formula  symmetry  functional  mean density of states in a window of roughly ±0.4 eV centred on E$_{F}$ [states/eV per atom]
IrWO4  I41md  r2SCAN+rVV10  0.457